Simulation summary

DFT-r2SCAN gives Sc2Pd4Al3 (Cmce, No. 64) a mean Bader charge (Sc) of 1.65 e, a mean Bader charge (Pd) of -2.03 e and a mean Bader charge (Al) of 1.61 e.
r²SCAN+rVV10 predicts that VBSe3 (R-3, No. 148) has a mean Bader charge (V) of 1.42 e, a mean Bader charge (B) of 0.70 e and a mean Bader charge (Se) of -0.71 e.
DFT-r2SCAN predicts that Sr3InGa (C2/m, No. 12) has a mean Bader charge (Sr) of 1.19 e, a mean Bader charge (In) of -1.94 e and a mean Bader charge (Ga) of -1.63 e.
DFT-r2SCAN gives Y2Pt4Zn3Al (P-4m2, No. 115) a mean Bader charge (Y) of 1.87 e, a mean Bader charge (Pt) of -1.58 e, a mean Bader charge (Zn) of 0.24 e and a mean Bader charge (Al) of 1.87 e.
DFT-r2SCAN predicts that MgTa4Ru5 (P4/mmm) has a mean Bader charge (Mg) of 1.58 e, a mean Bader charge (Ta) of 1.26 e and a mean Bader charge (Ru) of -1.32 e.
DFT-r2SCAN predicts that Ta5Nb6Rh (Cmmm, No. 65) has a mean Bader charge (Ta) of -0.05 e, a mean Bader charge (Nb) of 0.28 e and a mean Bader charge (Rh) of -1.43 e.
DFT-r2SCAN gives CaAuInGa (C2/m, No. 12) a mean Bader charge (Ca) of 1.39 e, a mean Bader charge (Au) of -1.32 e, a mean Bader charge (In) of -0.01 e and a mean Bader charge (Ga) of -0.06 e.
r²SCAN+rVV10 predicts that Ca3Sn2S7 (P63) has a mean Bader charge (Ca) of 1.55 e, a mean Bader charge (Sn) of 1.66 e and a mean Bader charge (S) of -1.14 e.